First-principles data

compound & method & remark & ε_s \\
\hline
a-Hf-La-O (cation ratio Hf:La = 89:11) & DFT (r2SCAN) & a learned potential made the glass & 19.8 \\
amorphous silicon yttrium aluminum oxide (Si₀.₅₂Y₀.₃₅Al₀.₁₃O₁.₇₆) & DFT (r2SCAN) & a learned potential made the glass & 9.84 \\
amorphous Si67B17Al16 oxynitride with 46% N & DFT (r2SCAN) & a learned potential made the glass & 6.85 \\
a-Ga₂Ge₅S₃ & DFT (r2SCAN) & a learned potential made the glass & 18.5 \\
a-Si₃₈.₁O₃₃.₄N₂₈.₅ & DFT (r2SCAN) & a learned potential made the glass & 5.50 \\
a-Ta-Pb-O (cation ratio Ta:Pb = 79:21) & DFT (r2SCAN) & a learned potential made the glass & 22.4 \\
amorphous tantalum barium tellurium oxide (Ta₀.₅₂Ba₀.₃Te₀.₁₈O₁.₉₆) & DFT (r2SCAN) & a learned potential made the glass & 15.4 \\
amorphous Ge8Se92 & DFT (r2SCAN) & a learned potential made the glass & 7.87 \\
a-Se-Te-P (10 at.% Te and 5 at.% P, balance Se) & DFT (r2SCAN) & a learned potential made the glass & 9.98 \\
amorphous Si63Mg37 oxide & DFT (r2SCAN) & a learned potential made the glass & 5.92 \\
a-S-Te-Ge-Sb (23 at.% Te, 20 at.% Ge and 7 at.% Sb, balance S) & DFT (r2SCAN) & a learned potential made the glass & 11.7 \\
amorphous In12Ge11Sb11Se66 & DFT (r2SCAN) & a learned potential made the glass & 15.7 \\